Simulation summary

At the r2SCAN level, the (001) surface of Au6CuAl2 in Fmmm (6.2 Å film) shows a workfunction of 4.73 eV. According to HSE06, an Ag dopant on a Ni site (site 1 of 3) in Ni7Cr in P-6m2 (1-in-21 replacement) has a N(E) within ~0.4 eV of EF of 0.389 states/eV per atom, a spin polarisation in the vicinity of the Fermi level of -22.64 % and a maximum site-projected spin moment of 3.239 μB.